Calculated properties

ZrPb3O5 in Pca2_1, #29 / r²SCAN+rVV10 / density: 8.37 g/cm³ / energy above competing phases: 34 meV/atom / cohesive energy: 5.36 eV/atom
TaZrSc2N5 in C2/m, #12, spin-unpolarized / DFT-r2SCAN / formation energy: -1.76 eV per atom